Simulation summary

DD-r²SCANH predicts that Br2Cl3Cs2IS [Fmm2] has a theoretical E_g (direct) of 3.269 eV.
LDA gives AgCl3Mg [P-31m] a theoretical E_g (direct) of 3.154 eV.